Calculations on randomly placed Rh vacancies in Al1 Rh1 (space group Pm-3m) (concentration 6% on the rhodium sublattice, 2.8 per 100 sites overall) with PBEsol yield a smallest nearest-neighbour separation between rhodium atoms of 2.91 angstrom, a closest Rh···Al contact of 2.51 angstrom and a smallest nearest-neighbour separation between aluminum atoms of 2.74 angstrom.